First-principles data

According to binary-encounter-Bethe (BEB) theory on G0W0 levels//ωB97X-D3(BJ), gaseous GaH2Ph (name: dihydrido(phenyl)gallium) (remark: not checked against measurements) has a total electron-impact ionization cross section at 70 eV of 18.1 Å², a total electron-impact ionization cross section at 100 eV of 17.5 Å², a total electron-impact ionization cross section at 200 eV of 13.9 Å², a total electron-impact ionization cross section at 500 eV of 8.31 Å² and a total electron-impact ionization cross section at 1000 eV of 5.12 Å².

According to binary-encounter-Bethe (BEB) theory on G0W0 levels//ωB97X-D3(BJ), gaseous CCl (name: chloromethylidyne radical) (remark: not checked against measurements) has a total electron-impact ionization cross section at 70 eV of 5.17 Å², a total electron-impact ionization cross section at 100 eV of 5.00 Å², a total electron-impact ionization cross section at 200 eV of 3.91 Å², a total electron-impact ionization cross section at 500 eV of 2.26 Å² and a total electron-impact ionization cross section at 1000 eV of 1.36 Å².

At the binary-encounter-Bethe (BEB) theory on G0W0 levels//ωB97X-D3(BJ) level, gaseous Ge(OH)(OtBu) (name: (tert-butoxo)(hydroxo)germanium) (remark: not checked against measurements) shows a total electron-impact ionization cross section at 70 eV of 18.5 Å², a total electron-impact ionization cross section at 100 eV of 18.1 Å², a total electron-impact ionization cross section at 200 eV of 14.5 Å², a total electron-impact ionization cross section at 500 eV of 8.57 Å² and a total electron-impact ionization cross section at 1000 eV of 5.21 Å².

At the binary-encounter-Bethe (BEB) theory on G0W0 levels//ωB97X-D3(BJ) level, gaseous ZnEt(OMe) (name: ethyl(methoxo)zinc) (remark: not checked against measurements) shows a total electron-impact ionization cross section at 70 eV of 13.8 Å², a total electron-impact ionization cross section at 100 eV of 13.8 Å², a total electron-impact ionization cross section at 200 eV of 11.6 Å², a total electron-impact ionization cross section at 500 eV of 7.30 Å² and a total electron-impact ionization cross section at 1000 eV of 4.60 Å².

According to binary-encounter-Bethe (BEB) theory on G0W0 levels//ωB97X-D3(BJ), gaseous InMe2(tBu) (name: (tert-butyl)dimethylindium) (remark: not checked against measurements) has a total electron-impact ionization cross section at 70 eV of 23.6 Å², a total electron-impact ionization cross section at 100 eV of 22.8 Å², a total electron-impact ionization cross section at 200 eV of 18.0 Å², a total electron-impact ionization cross section at 500 eV of 10.6 Å² and a total electron-impact ionization cross section at 1000 eV of 6.47 Å².

According to binary-encounter-Bethe (BEB) theory on G0W0 levels//ωB97X-D3(BJ), gaseous HfCp(OMe)3 (name: (cyclopentadienyl)trimethoxohafnium) (remark: not checked against measurements) has a total electron-impact ionization cross section at 70 eV of 31.2 Å², a total electron-impact ionization cross section at 100 eV of 30.7 Å², a total electron-impact ionization cross section at 200 eV of 24.7 Å², a total electron-impact ionization cross section at 500 eV of 14.7 Å² and a total electron-impact ionization cross section at 1000 eV of 8.96 Å².

According to binary-encounter-Bethe (BEB) theory on G0W0 levels//ωB97X-D3(BJ), gaseous CH2FCHF (name: 1,2-difluoroethyl radical) (remark: not checked against measurements) has a total electron-impact ionization cross section at 70 eV of 6.75 Å², a total electron-impact ionization cross section at 100 eV of 7.03 Å², a total electron-impact ionization cross section at 200 eV of 6.16 Å², a total electron-impact ionization cross section at 500 eV of 3.91 Å² and a total electron-impact ionization cross section at 1000 eV of 2.45 Å².

According to binary-encounter-Bethe (BEB) theory on G0W0 levels//ωB97X-D3(BJ), gaseous Ge(OH)(acac) (name: (acetylacetonato)(hydroxo)germanium) (remark: not checked against measurements) has a total electron-impact ionization cross section at 70 eV of 21.0 Å², a total electron-impact ionization cross section at 100 eV of 20.7 Å², a total electron-impact ionization cross section at 200 eV of 16.8 Å², a total electron-impact ionization cross section at 500 eV of 10.0 Å² and a total electron-impact ionization cross section at 1000 eV of 6.10 Å².

At the binary-encounter-Bethe (BEB) theory on G0W0 levels//ωB97X-D3(BJ) level, gaseous MoCl2(CO)3 (name: tricarbonyldichloromolybdenum) (remark: not checked against measurements; a ground state's spin is unsure) shows a total electron-impact ionization cross section at 70 eV of 20.7 Å², a total electron-impact ionization cross section at 100 eV of 20.4 Å², a total electron-impact ionization cross section at 200 eV of 16.6 Å², a total electron-impact ionization cross section at 500 eV of 9.97 Å² and a total electron-impact ionization cross section at 1000 eV of 6.10 Å².

According to binary-encounter-Bethe (BEB) theory on G0W0 levels//ωB97X-D3(BJ), gaseous AuBr2 (name: gold dibromide) (remark: not checked against measurements) has a total electron-impact ionization cross section at 70 eV of 14.6 Å², a total electron-impact ionization cross section at 100 eV of 13.9 Å², a total electron-impact ionization cross section at 200 eV of 10.9 Å², a total electron-impact ionization cross section at 500 eV of 6.32 Å² and a total electron-impact ionization cross section at 1000 eV of 3.81 Å².

According to binary-encounter-Bethe (BEB) theory on Hartree-Fock orbitals with an ωB97M-V threshold, gaseous Pt(CO)3(CNMe) (name: tricarbonyl(methyl isocyanide)platinum) (remark: not checked against measurements) has a total electron-impact ionization cross section at 70 eV of 19.1 Å², a total electron-impact ionization cross section at 100 eV of 19.3 Å², a total electron-impact ionization cross section at 200 eV of 16.2 Å², a total electron-impact ionization cross section at 500 eV of 9.95 Å² and a total electron-impact ionization cross section at 1000 eV of 6.15 Å².

According to binary-encounter-Bethe (BEB) theory on G0W0 levels//ωB97X-D3(BJ), gaseous V(SiMe3)Cl3 (name: trichloro(trimethylsilyl)vanadium) (remark: not checked against measurements) has a total electron-impact ionization cross section at 70 eV of 27.0 Å², a total electron-impact ionization cross section at 100 eV of 26.0 Å², a total electron-impact ionization cross section at 200 eV of 20.3 Å², a total electron-impact ionization cross section at 500 eV of 11.8 Å² and a total electron-impact ionization cross section at 1000 eV of 7.09 Å².